DFT results

- Heusler Ru2FeSn, (110) slab, 8.7 Å thin film: DFT-PBEsol mean distance to the nearest neighbour 2.570 Å, distance between the film's outermost nuclei 7.067 Å, shortest distance between two atoms 2.530 Å
- intermetallic Fe3Sn (P63/mmc), (0001) slab, 4.3 Å thin film: DFT-PBEsol mean distance to the nearest neighbour 2.455 Å, distance between the film's outermost nuclei 2.968 Å, shortest distance between two atoms 2.358 Å
- SrCaSbI (P4/mmm), (110) slab, 9.9 Å thin film: DFT-PBEsol mean distance to the nearest neighbour 3.164 Å, distance between the film's outermost nuclei 6.822 Å, shortest distance between two atoms 3.163 Å
- rocksalt titanium(III) nitride, (001) slab, 6.3 Å thin film: DFT (LDA) mean distance to the nearest neighbour 2.029 Å, distance between the film's outermost nuclei 4.298 Å, shortest distance between two atoms 1.964 Å
- MnFe2Co (P3m1), (11-20) surface, 4.9 Å film: DFT-PBEsol (remark: doubtful) mean distance to the nearest neighbour 2.298 Å, distance between the film's outermost nuclei 3.422 Å, shortest distance between two atoms 2.285 Å
- intermetallic MnFeCo2 (Immm), (010) slab, 4.1 Å thin film: DFT-PBE mean distance to the nearest neighbour 2.389 Å, distance between the film's outermost nuclei 2.407 Å, shortest distance between two atoms 2.308 Å
- delta-tungsten mononitride (P-6m2), (11-20) slab, 8.5 Å thin film: DFT-PBEsol mean distance to the nearest neighbour 2.119 Å, distance between the film's outermost nuclei 6.973 Å, shortest distance between two atoms 2.080 Å
- scandium indium aluminum nitride Sc3InAlN5 (Cm), (010) slab, 8.9 Å thin film: DFT-PBEsol mean distance to the nearest neighbour 2.127 Å, distance between the film's outermost nuclei 6.769 Å, shortest distance between two atoms 2.054 Å
- Sn2Ge2SeTe3 (Pm), sheet, 1-layer-thick film: rev-vdW-DF2 mean distance to the nearest neighbour 2.791 Å, height between the outermost atoms 8.843 Å, lattice constant a 4.300 Å, lattice constant b 4.514 Å
- indium aluminum phosphide InAl2P3 (Imm2), (010) slab, 17.8 Å thin film: DFT-PBEsol mean distance to the nearest neighbour 2.383 Å, distance between the film's outermost nuclei 16.45 Å, shortest distance between two atoms 2.334 Å
- vanadium cobalt nickel silicide VCoNiSi6 (I4mm), (100) slab, 3.6 Å thin film: DFT-PBE mean distance to the nearest neighbour 2.349 Å, distance between the film's outermost nuclei 2.376 Å, shortest distance between two atoms 2.263 Å
- Hf4CN (Cmmm), (010) slab, 15.1 Å thin film: DFT-PBEsol mean distance to the nearest neighbour 2.217 Å, distance between the film's outermost nuclei 14.14 Å, shortest distance between two atoms 2.177 Å
- orthorhombic manganese monophosphide (Pnma), (100) slab, 5.2 Å thin film: DFT-PBE mean distance to the nearest neighbour 2.310 Å, distance between the film's outermost nuclei 4.668 Å, shortest distance between two atoms 2.309 Å
- intermetallic FeCo3 (P4/mmm), (110) slab, 3.5 Å thin film: DFT-PBE mean distance to the nearest neighbour 2.390 Å, distance between the film's outermost nuclei 1.956 Å, shortest distance between two atoms 2.355 Å
- InSbSTe2 (R3m), sheet, 1 layer: PBE+D3(BJ) mean distance to the nearest neighbour 2.846 Å, height between the outermost atoms 6.821 Å, lattice constant a 4.148 Å
- SnGeO4 (Cmmm), (100) slab, 6.5 Å thin film: DFT-PBEsol mean distance to the nearest neighbour 1.893 Å, distance between the film's outermost nuclei 6.314 Å, shortest distance between two atoms 1.779 Å